DFT results

The (20-21) surface of RuIr2B2 (P63/mmc, hexagonal) was studied in DFT-r2SCAN, where its surface energy per unit area equals 2.27 J/m².
Within DFT-r2SCAN, the (10-10) surface of Ta3IrAl2 (P6/mmm, hexagonal) is found to have a surface energy per unit area of 2.35 J/m².